First-principles data

Formula; Symmetry; Theory; Remark; Formation energy per atom [eV/atom]
Ge2As2O; Cmc21; r²SCAN; doubtful: two programs disagree under PBEsol; -0.40